We ran r2SCAN molecular dynamics on a recoil event initiated on the silicon sublattice of SiC (P63mc) (4H, one of the inequivalent lattice sites of the polytype, 4 bonded C neighbours, 192-atom cell, T = 0 K, recoil direction ≈3° off [11-20], 37° off the direction to a bonded neighbour, passing 0.2 Å from the Si atom 3.1 Å ahead, one MD run with a 56.3 eV recoil) and found that its distance of the primary knock-on atom (PKA) from its initial position at 36.87 fs is 3.01 Å, its distance of the primary knock-on atom (PKA) from its initial position at 55.42 fs is 3.52 Å, its distance of the primary knock-on atom (PKA) from its initial position at 83.25 fs is 3.65 Å, its distance of the primary knock-on atom (PKA) from its initial position at 124.05 fs is 3.71 Å, its distance of the primary knock-on atom (PKA) from its initial position at 184.47 fs is 3.45 Å and its distance of the primary knock-on atom (PKA) from its initial position at 277.3 fs is 3.99 Å.

We ran PBEsol on Al substituting for Hf at the (011) twin boundary in monoclinic HfO2 (charge -1, one solute atom per 1.13 nm²) (remark: not checked against measurements; no finite-size charge correction; the two grains differ in potential) and found that its segregation energy at the most stable site, relative to a substitutional site in bulk HfO2 (negative = favorable segregation) is -1.40 eV.

When the reaction O-Mn(C5H5)* + H2O → O-Mn(OH)* + CpH (co-reactant's ligand exchange; following O-H* + MnCp2 → O-Mn(C5H5)* + CpH; the grafted Mn is bonded to one O and one OH of the surface) on α-cristobalite SiO2(101) surface with a single-silanol density of 4.9 nm⁻² (in-plane supercell area 1.63 nm²) is calculated with transition-state theory on HSE06-D3(BJ)//r2SCAN+rVV10 (remark: r2SCAN+rVV10 missed its lab check on barriers; a lower path may exist; the products lie above the transition state; the reference surface isn't in its lowest form; the reference surface relaxed to a lower form), the log10 of the rate constant in s⁻¹ from the adsorbed state at 300 °C is 7.3 and the log10 of the rate constant in s⁻¹ from the adsorbed state at 400 °C is 8.1.

We ran RPBE ΔSCF on r2SCAN+rVV10 geometries on a C atom (in C12H33HfN4, which has no bond to the surface; bonded to 2 H, N and C; C-N 1.50 Å, C-C 1.51 Å; one of 3 alike) of reacted Hf(NEtMe)4 (turned into C12H33HfN4 (with H from the slab, with no bond to the surface)) on Ru(0001), with a full layer of H in fcc hollows (coverage 0.63 per nm²) (remark: its lab check passed, but had no case like this; other products may be lower; the hole is probably overscreened in this small cell) and found that its binding energy of the C 1s photoemission line (zero at the Fermi level, calibrated using one measured line) is 286.67 eV.

We ran LDA on wurtzite ZnO with Ge on 2.08% of the cation sites and compensating vacancies on 2.08% of the cation sites (stress-free, one quasi-random Zn46GeO48 cell, uniform polarization reversal through the layered hexagonal structure) (remark: the same calculation in r2SCAN+rVV10 missed its lab check; real films switch at far lower fields) and found that its intrinsic coercive field for forward switching, from the steepest slope of the energy path is 18.4 MV/cm and its intrinsic coercive field from max. dE/dP along the path, backward switching is 18.3 MV/cm.

We ran PBEsol on boundary diffusion of Si along the Σ13 (510)[001] symmetric tilt GB in body-centered cubic W (remark: the same calculation in r2SCAN missed its lab check; may depend on the cell's width) and found that its migration energy of the substitutional silicon–tungsten vacancy complex along [001] is 2.27 eV and its silicon interstitial or interstitialcy migration barrier in the [1-50] direction is 5.19 eV.

When a Zn atom (bonded to 4 O; 3.40 Å from the defect) at an O vacancy with one H 2.1 Å away (charge -1; as H on metal; the missing O was bonded to 2 In, 1 Ga and 1 Zn; the metals nearest to the vacant site are In at 1.3 Å, In at 2.1 Å, Ga at 2.3 Å, Zn at 2.7 Å and Ga at 3.4 Å) in amorphous InGaZnO4 quenched at 3 K/ps is calculated with r2SCAN (remark: such values missed their lab check; a learned potential made the glass; metals trap two of the electrons, and in HSE06 such forms are almost never as stable as charge +1), the ⁶⁷Zn quadrupole coupling constant (C_Q) is 21.9 MHz and the quadrupole asymmetry parameter η is 0.65.

When a pair made of C incorporated on the Al sublattice and Ga incorporated on the Al sublattice in sapphire (Al2O3) (charge 0, spin 1/2, about C1 symmetry, nucleus: Al with 6 O at 1.75 to 2.17 Å, 3.15 Å from the atom with the most spin, mean of 2 alike) is calculated with HSE06 (remark: this charge is never the stable one; the sign means little, as η is near 1), the ²⁷Al CQ is -8.45 MHz and the η is 0.95.

When a native O interstitial in ordered Hf0.5Zr0.5O2 (Pc) (spin state with total moment 1 μB for defect charge +1 and 0 μB for defect charge 0) is calculated with HSE06 (remark: one charge is never the lowest (negative U); such values missed their lab check), the emission linewidth at 0 K for electron capture by the +1 charge state is 0.58 eV.

We ran RPBE on Sb diffusion along the Σ11 (113)[1-10] symmetric tilt grain boundary in fcc Rh (remark: the same calculation in r2SCAN missed its lab check) and found that its migration energy of the substitutional antimony–rhodium vacancy complex along [1-10] is 1.12 eV and its migration energy of the substitutional antimony–rhodium vacancy complex along [33-2] is 1.90 eV.

We ran HSE06 on an O vacancy with added F near the interface of amorphous SiO2 on amorphous InGaZnO4 (2.2 Å into the amorphous InGaZnO4 from interface 2) (remark: one site in one model; the defect moves or rebonds away from this site; an unsure charge correction; a lower structure may be missing; not checked against measurements) and found that its energy to release F to an interstitial site 5.1 Å into amorphous InGaZnO4, Fermi level at the VBM of amorphous InGaZnO4 is 1.43 eV and its E_bind (> 0 if bound) relative to interstitial F 5.1 Å into amorphous InGaZnO4, EF at mid-gap (a-InGaZnO4) is 1.43 eV.

When a pair made of Al incorporated on the B sublattice and a N-on-B antisite in hexagonal BN (at the measured lattice, charge -1, spin 1/2, about C1 symmetry, nucleus: N with 3 B at 1.43 to 1.48 Å, 1.48 Å from the atom with the most spin, the lower in isotropic coupling's size of 2 such) is calculated with HSE06 (remark: this charge is never the stable one; a lower, rearranged state exists), the smallest-magnitude principal value of the ¹⁴N hyperfine tensor is 7.56 MHz, the principal component of A(¹⁴N) with the second-largest magnitude is 7.84 MHz, the principal ¹⁴N hyperfine coupling constant of largest magnitude is 14.2 MHz and the core contribution to A_iso(¹⁴N) is -1.67 MHz.

We ran rev-vdW-DF2 on a 6-atom Rh nanocluster on β-Si3N4(10-10) whose surface holds 4.5 NH2 and 4.5 NH per nm² (most stable cluster geometry obtained, surface reaction not included) (remark: the same calculation in r2SCAN+rVV10 missed its lab check; may include a change of the surface itself; an atom lies within the surface) and found that its E_f/atom, referenced to the bulk metal is 2.12 eV, its binding energy per atom relative to free atoms (positive = bound) is 3.99 eV, its fragmentation energy, N → 4 + 2 atoms, both fragments adsorbed is 3.22 eV and its fragmentation energy, N → 3 + 3 atoms, both fragments adsorbed is 4.18 eV.

We ran rev-vdW-DF2 on the band of the antisymmetric Si-H stretch of SiH3 bonded to Si (4 modes per cell) at the reacting site after the step Si2H6(g) → SiH3* + SiH3* (at two neighbouring top atoms (bare Si and bare Si)) on otherwise hydrogen-terminated Si(111) surface (1.2 nm² per periodic cell) (remark: the product may have lower forms) and found that its average length of the stretching bonds is 1.497 Å.

We ran r2SCAN on an O atom (bonded to 2 In and 1 Ga; 3.28 Å from the defect) at an O vacancy (charge +2; the missing O was bonded to 2 In and 2 Ga; nearest metals Ga at 2.4 Å, In at 2.5 Å, Ga at 2.6 Å, In at 2.9 Å and In at 3.6 Å) in amorphous indium gallium zinc oxide with an atomic ratio of In:Ga:Zn = 2:3:1 (remark: not checked against measurements; a learned potential made the glass; without the cell's charged background, about 0.2 eV higher per unit of positive charge; with the core hole its sign may differ) and found that its initial-state O 1s binding energy relative to the average for oxygen in the defect-free film is -0.21 eV and its O 1s binding energy shift without final-state effects, relative to the same atom in the absence of the defect is 0.29 eV.

When an O atom (bonded to 1 In and 2 Zn; to 1 In and 3 Zn without the defect; 2.67 Å from the defect) at an O vacancy holding one H (charge +1; as H on metal; the missing O was bonded to 1 In and 3 Zn; nearest metals Zn at 1.8 Å, Zn at 1.8 Å, Zn at 2.0 Å, In at 2.4 Å and Ga at 3.6 Å) in amorphous indium gallium zinc oxide with an atomic ratio of In:Ga:Zn = 1:1:4 is calculated with LAK on r2SCAN geometries (remark: such values missed their lab check; a learned potential made the glass), the ¹⁷O NMR quadrupolar coupling parameter C_Q is -4.86 MHz.

When an F atom (in F5W; bonded to W; one of 2 alike) of the adsorbed product of the step WF6 → WF5* + F* on clean MgO(100) (at a coverage of 0.71/nm²) is calculated with r2SCAN on r2SCAN+rVV10 geometries (remark: the product may have lower forms), the ground-state q_Bader(F) is -0.59 e, the QTAIM charge of F in the presence of the core hole, including the hole's charge is 0.05 e, the adsorbate Bader electron gain in the core-hole state (overstates charge transfer) is 0.29 and the initial-state F 1s CLS range over like atoms (max − min) is 0.10 eV.

When gaseous Sr(allyl) (name: (allyl)strontium) is calculated with G0W0@ωB97X-D3(BJ)//ωB97X-D3(BJ) (remark: not checked against measurements), the electron binding energy of occupied level 7, numbered downward from the highest with degenerate levels taken together is 15.7 eV, the electron binding energy of occupied level 8, numbered downward from the highest with degenerate levels taken together is 18.1 eV, the electron binding energy of occupied level 9, numbered downward from the highest with degenerate levels taken together is 21.0 eV and the electron binding energy of occupied level 10, numbered downward from the highest with degenerate levels taken together is 24.5 eV.

We ran r2SCAN-D4/SMD//B3LYP-D4 on HF2⁻ attack on the Si-O bond of the SiF3-OAl(OH)3⁻ cluster, a model of Al silicate, in water (3 additional explicit water molecules, 1 M etchant, associative mechanism) (remark: this method missed its lab check; continuum solvation is poor at so high a charge; includes the metal's uptake of water; the metal may hold too few waters; forms with a further bridge, which can be much lower, were left out) and found that its free energy of the pre-reaction complex with respect to the isolated reactants at 25 °C is 9.8 kJ/mol, its ΔG_TS1 relative to the sum of the isolated reactants (Si–F bond making, T = 25 °C) is 23.6 kJ/mol, its Gibbs free energy of the first intermediate (adduct) relative to the separated reactants at 25 °C is -7.3 kJ/mol, its free energy of the Si–O bond-forming/H-transfer transition state TS2 at 25 °C relative to the reactants at infinite separation is 16.2 kJ/mol, its ΔG(separated reactants → adduct Int2) at 25 °C is -9.8 kJ/mol and its free energy of the third activated complex (H transfer) relative to the sum of the individual reactant free energies at 25 °C is -4.7 kJ/mol.

We ran rev-vdW-DF2//r2SCAN+rVV10 on the etch step (*Ge)GeBr3 + Br(g) → *Ge• + GeBr4(g) (Br• breaking the last Ge-Ge back bond; once the site has reacted with 2 HBr) on Ge(111):H with one H per top Ge (1.25 nm² slab cell) (remark: not checked against measurements; its electronic state is in doubt; without the halogen atom's spin-orbit coupling) and found that its overall reaction energy, separated reactants to separated products is -1.44 eV and its energy of the adsorbed product state with respect to the separated reactants is -1.84 eV.